RPBE run on hexagonal LaAs (P63/mmc), started as NiAs type finished: Hill shear modulus = 31.37 GPa, E_VRH = 79.52 GPa, energy relative to the rock-salt phase = 191.4 meV atom⁻¹
GLLB-SC run on trigonal Ga2O3 (P3121) (remark: doubtful) finished: mh* (harmonic average over directions) = 2.167 m0
SCAN run on GaPb3 (P63/mmc) finished: density of states within about 0.2 eV of the Fermi energy = 0.525 states/eV per atom
r2SCAN run on monoclinic SnNiAg2 (Pm), +2.25% biaxial strain in the (001) plane finished: density of states within about 0.2 eV of the Fermi energy = 0.391 states/eV per atom, strain-induced change in total energy = 5.638 meV atom⁻¹, mean in-plane stress (negative in compression) = 2.279 GPa
PBE run on orthorhombic Pt3Zn2La (Cmmm), +1.6% uniaxial strain along [010], other dimensions held finished: strain-induced change in total energy = 2.516 meV atom⁻¹, uniaxial stress (tension positive) = 2.587 GPa
LDA run on trigonal Co2RuSi6 (P-3m1), +1% biaxial strain in the (11-20) plane (remark: doubtful) finished: strain-induced change in total energy = 2.302 meV atom⁻¹
GW (G0W0@PBE) run on MgAgAs-type SnAuSc, +3% uniaxial strain along [001] (remark: doubtful: the gap is so narrow that the bands may be crossed or inverted) finished: theoretical bandgap energy = 0.03 eV
PBE run on rhombohedral Ga5P3As2 (R3m), -1.2% biaxial strain in the (0001) plane finished: mh* (harmonic average over directions) = 0.149 m0, strain-induced change in total energy = 3.371 meV atom⁻¹, mean in-plane stress (negative in compression) = -2.094 GPa
PBE0@PBE run on Sn2SSe3, freestanding sheet finished: theoretical bandgap energy = 2.11 eV
PBEsol run on orthorhombic Na2GeO3 (Cmc21) (remark: without LO-TO splitting) finished: maximum zone-center phonon frequency (no LO-TO splitting) = 774 cm^-1
PET-OMat-S (machine-learned potential) run on Cs2MnFeS4 (Imm2), -2% biaxial strain in the (001) plane (remark: not the ground state) finished: strain-induced change in total energy = 2.220 meV atom⁻¹, mean in-plane stress (negative in compression) = -0.657 GPa
MACE-MPA-0 (machine-learned potential) run on orthorhombic TaAlO4 (Pbcn), -0.8% biaxial strain in the (010) plane finished: lowest zone-center optical phonon frequency (negative if imaginary) = 85.89 cm^-1
WC run on Al4P3As (R3m), +1% uniaxial strain along [11-20] finished: mh* (harmonic average over directions) = 0.367 m0
PBEsol run on tetragonal PdFe2Ru (P4/mmm), -1.5% biaxial strain in the (100) plane (remark: not the ground state) finished: net spin moment = 1.66 μB per atom
LDA run on tetragonal Cu2SSe (P4mm) (remark: without LO-TO splitting) finished: maximum zone-center phonon frequency (no LO-TO splitting) = 322 cm^-1
PBEsol run on grattarolaite (Fe3PO7) (remark: not the ground state; without LO-TO splitting) finished: maximum zone-center phonon frequency (no LO-TO splitting) = 1015 cm^-1